Calculated properties

We ran BEEF-vdW on rescaled rev-vdW-DF2 geometries on P* on Si-terminated PtSi(011) (in the b < a < c setting, P surface density 1.3 atoms/nm², global-minimum site) (remark: the same calculation in rev-vdW-DF2 missed its lab check on pure metals) and found that its adsorption energy of P relative to gas-phase PH3 − 3/2 H2 (negative = exothermic) is -0.23 eV.

When one Ne atom on defective freestanding ML 1H-MoTe2 (single Te vacancy in the top plane) is calculated with rev-vdW-DF2 on r²SCAN+rVV10 geometries (remark: r2SCAN+rVV10 missed its lab check on the few such cases measured), the upper-side physisorption binding energy, negative if binding is favourable is -0.054 eV.

We ran rev-vdW-DF2 on the atomic F adsorbate on the Ti5Si3 (0001) facet terminated by both Si and Ti (2.1 F atoms per nm², energetically preferred site) (remark: this method missed its lab check on pure metals; not fully relaxed) and found that its chemisorption energy of F relative to HF(g) − ½ H2(g), negative if exothermic is -2.66 eV.

When one HF molecule on free-standing monolayer 1H-MoS2 with a vacancy of one Mo and three of its S neighbours (cut from the upper face) is calculated with HSE06-D3(BJ) on r²SCAN+rVV10 geometries (remark: r2SCAN+rVV10 missed its lab check on the few such cases measured; the defect has reconstructed, with an atom moved to another site; the molecule can also react with the sheet), the upper-side physisorption binding energy, negative if binding is favourable is -0.192 eV.